DFT-PBEsol gives intermetallic Ni₂AuZn in P4/mmm an electronic DOS in a window of about ±0.4 eV centered on the Fermi energy of 1.014 states/eV per atom, a spin polarization near EF of -26.85 %, a GH of 65.60 GPa, a VRH Young's modulus of 176.1 GPa, an elastic constant C11 of 241.2 GPa and an elastic constant C12 of 145.6 GPa.
DFT-r2SCAN predicts that Cu₂Cr₃SbSe₈ in R-3m has an electronic DOS in a window of about ±0.4 eV centered on the Fermi energy of 0.291 states/eV per atom, a spin polarization near EF of 18.80 % and a highest spin moment of any atom of 3.017 μB.
DFT-HSE06 predicts that a zinc atom occupying a cobalt lattice site in Zr₃Co₄Ge₄ (zirconium cobalt germanide) in C2/m (1 in every 12 substituted) has an electronic DOS in a window of about ±0.4 eV centered on the Fermi energy of 0.349 states/eV per atom.
HISS gives a neutral aluminum antisite on the molybdenum site in intermetallic MoAl₂ in Cmcm (periodic cell with 36 atoms) an electronic DOS in a window of about ±0.4 eV centered on the Fermi energy of 0.104 states/eV per atom.